{"compound": "monoclinic N3Sc2Ti2", "space_group": "C2/m, monoclinic", "method": "r²SCAN", "ħΩ_p [eV]": 2.7, "v_F,rms [×10⁶ m/s]": 0.28, "density of states at the Fermi level for both spins [per eV per atom]": 0.41, "EPC constant λ": 0.34, "electron–phonon transport coupling constant λ_tr": 0.37, "energy below which phonons contribute 50% of the transport coupling constant λ_tr [meV]": 40}